Simulation summary

metathesis reaction In(CH3)3 + SiCl4 → In(CH3)2Cl + SiCl3CH3 in the gas phase; ωB97X-D3(BJ); In-Cl bond length in the first product (bond formed by the reaction) 2.36 Å; In–Cl Mayer bond order in the first product (new bond) 0.92; Hirshfeld stockholder charge on the first product's indium atom 0.62 e; length of the newly formed Si–C bond in the second product 1.84 Å; Mayer bond order (MBO) of the newly formed Si–C bond in the second product 1.18; Hirshfeld charge of the silicon atom in the second product 0.36 e
interstitial C at the (011) twin boundary in NiSi with the MnP structure, one solute per 0.66 nm² of boundary area; r2SCAN (remark: not checked against measurements); segregation energy of the most favorable segregation site, with respect to an interstitial site in bulk NiSi (negative for binding) -0.66 eV
amorphous In-Ga-Zn oxide (In:Ga:Zn = 10:1:1), O atom (bonded to 3 In and 1 Zn; 3.16 Å from the defect) at an O vacancy (charge +2; the missing O was bonded to 3 In; nearest metals In at 2.1 Å, In at 2.3 Å, In at 2.5 Å, In at 2.9 Å and In at 3.4 Å); HSE06 on r2SCAN geometries (remark: such values missed their lab check; a learned potential made the glass); electric quadrupole coupling constant C_Q of the O-17 nucleus -2.67 MHz
clean Mo(110), reaction MoO2Cl2 → MoO2Cl* + Cl* at a full inhibitor layer of hexanethiol (bound by HexSH → C6H13* + S* + ½ H2; 2.6 per nm²), 1.54 nm² of surface per supercell; optB88-vdW//r2SCAN+rVV10 (remark: not checked against measurements; the inhibitors move aside, over an unknown barrier); reaction energy before product desorption, relative to the separated reactants -2.36 eV
amorphous InGaZnO4 of low density (4.75 g/cm³), In atom (bonded to 5 O at 2.04 to 2.23 Å) (the lower in coupling of 2 such), defect-free, quenched sample 8; LAK on r2SCAN geometries (remark: such values missed their lab check, which had only other elements; a learned potential made the glass); ¹¹⁵In C_Q -303 MHz
amorphous Al2O3 with 7.2 OH/nm², reaction GeH4 → GeH3* + H* (with the H going to the surface's O), in-plane cell area 1.11 nm², pressure of the gas 10 Pa; transition-state theory on r2SCAN+rVV10 (remark: this method missed its lab check on sticking probabilities; includes a surface proton's move; one patch of a glass that a learned potential made; the slab has a lower form; with estimated vibrations); log₁₀ of the Arrhenius prefactor for the surface reaction starting from the adsorbed state, in s⁻¹, at 250 °C 12.8; log10(k/s⁻¹) from the adsorbed state at 250 °C -1.6
Ga–Sc co-doped polar o-phase ZrO2 (Pca2_1) with Ga on 3.12% and Sc on 3.12% of cation sites, compensated by vacancies on 1.56% of O sites, mechanically free, single Zr30GaScO63 SQS, monodomain, long axis as 1, polarization as 3, sign of P taken from the fluorite reference; HSE06 (remark: not checked against measurements); stiffness tensor element c44 78 GPa; stiffness tensor element c55 67 GPa; stiffness tensor element c66 106 GPa
the aqueous equilibrium [NbO(OH)3(H2O)2] + NH3 ⇌ [NbO(NH3)(OH)3(H2O)] + H2O; ωB97M-V/C-PCM//B3LYP-D4 with no outer waters (remark: not checked against measurements, and ωB97M-V/SMD's mean absolute error on binding constants is 8.1 log units); log K value for the reaction at 25 °C 3.3
gas-phase dissociation SiCpF⁺ → SiF + Cp⁺; ωB97M-V//ωB97X-D3(BJ) (remark: not checked against measurements); energy of dissociation at 0 K 3.37 eV
Gd–Ge co-doped polar o-phase Hf0.5Zr0.5O2 (Pca2_1) with Gd on 12.5% and Ge on 6.25% of cation sites, compensated by vacancies on 3.12% of O sites, mechanically free, single Hf13Zr13Gd4Ge2O62 SQS, monodomain, long axis as 1, polarization as 3, sign of P taken from the fluorite reference; HSE06 (remark: not checked against measurements); stiffness tensor element c44 63 GPa; stiffness tensor element c55 54 GPa; stiffness tensor element c66 85 GPa
[Fe(H2O)6]²⁺ + C2H8N2 = [Fe(C2H8N2)(H2O)4]²⁺ + 2 H2O (aqueous), ligand, in any protonation state: ethylenediamine; LC-ωPBE-D3(BJ)/SMD//B3LYP-D4 with no outer waters (remark: the same calculation in ωB97M-V/SMD missed its lab check; the method's mean absolute error on like measurements is 8.8 log units); log K for binding at 25 °C 12.7
F⁻ attack on an Al(OH)2(H2O)-NHAl(OH)2(H2O) cluster representing AlN with Al–N bond rupture in aqueous medium, 3 extra explicit H2O, [etchant] = 1 M, incoming ligand coordinates to the metal first; B3LYP-D4/C-PCM (remark: this method missed its lab check; the metal has fewer neighbors than in many solids, so may react far more easily than its film; the metal may hold too few waters; ωB97M-V's barriers on metals are below measured ones; forms with a further bridge, which can be much lower, were left out); free energy difference at 25 °C between the two points that fix the ωB97M-V barrier (upper minus lower) 56.2 kJ mol⁻¹